Task: estimate the hybrid DFT (HSE06) result for Ag substituting for Hg (next to 4 S) in ordered Hg0.25Zn0.75S0.75Se0.25 (space group P3m1, No. 156) (doped with 12.5% silver) (remark: doubtful).
Answer: calculated largest gap near EF 1.240 eV, net spin magnetisation per cell 0.000 μ_B and largest atomic spin magnetic moment 0.000 μ_B

Q: What does DFT (PBEsol) give for a (11-20) slab of AlLuMgO4 (space group R3m, No. 160) (8.4 Å thick)?
A: The calculated energy gap is 3.24 eV.

Q: What does DFT (r2SCAN) give for a (100) slab of Nb3TiC2N2 (space group I4/mmm, No. 139) (4.4 Å thick)?
A: The mean NN distance is 2.106 Å, the separation of the film's two opposite outermost atomic planes is 2.421 Å and the shortest interatomic distance is 2.016 Å.

Task: estimate the DFT (r2SCAN) result for SnPb3GeSi (space group Cm).
Answer: mean atomic volume 33.2 Å³/atom

Task: estimate the PET-OMat-S (machine-learned potential) result for W substituting for Zr (site 1 of 2) in Co3ZrB2 (space group R-3m, No. 166) (1 of 6 replaced).
Answer: energy of substitution 1.48 eV

Task: estimate the DFT (PBEsol) result for a (100) slab of SnCa2S4 (space group Pbam, No. 55) (7.0 Å thick).
Answer: CBM depth below vacuum 4.36 eV

Task: estimate the HISS result for a neutral Si-on-Pt antisite defect in Ni2PdPtSi2 (space group P4mm, No. 99) (calculated in a cell of 24 atoms).
Answer: DOS within ~0.4 eV of EF 0.206 states/eV per atom

Q: What does MACE-MPA-0 (machine-learned potential) give for Cl substituting for O in CdO (space group I4/mcm, No. 140) (1 of 16 replaced)?
A: The energy of substitution is 1.06 eV.

Task: estimate the LC-ωPBE result for F substituting for O (next to 1 Ga and 1 Nb) in NbGaBa2O6 (space group P4/mmm, No. 123) (1 of 24 replaced) (remark: doubtful: the k-mesh, or the interpolation on it, may be too coarse).
Answer: calculated largest gap near EF 2.942 eV, net spin magnetisation per cell 0.500 μ_B and largest atomic spin magnetic moment 0.220 μ_B

Task: estimate the mTASK result for Ag3TaSe2Te2 (space group Cmm2).
Answer: calculated largest gap near EF 1.945 eV and calculated energy gap between occupied and unoccupied states 1.945 eV

Q: What does BEEF-vdW give for a neutral Ir-on-Ga antisite (10-fold site) in ScIr2Ga4 (space group R-3m) (49-atom cell)?
A: The DOS within ~0.4 eV of EF is 0.441 states/eV per atom.

Task: estimate the sX-LDA result for Bi2MgCaRb2 (space group P-4m2, No. 115).
Answer: calculated largest gap near EF 0.658 eV and calculated energy gap between occupied and unoccupied states 0.658 eV

Q: What does SCAN+rVV10 give for a neutral Se vacancy (site 6 of 8) in Ta2Sn3S2Se8 (space group P3m1) (45-atom cell)?
A: The DOS within ~0.4 eV of EF is 0.306 states/eV per atom.

Task: estimate the DFT (r2SCAN) result for Mo8NiCr7B8 (space group Cm, No. 8).
Answer: mean atomic volume 10.7 Å³/atom

Q: What does DFT (PBEsol) give for PuRb2O2Br4 (space group C2/m, No. 12)?
A: The Rb–neighbour distance averaged over the 11 closest atoms is 3.595 Å.

Task: estimate the WC result for a (110) slab of AuRh2La2 (space group Cmmm, No. 65) (7.6 Å thick).
Answer: work function Φ 2.12 eV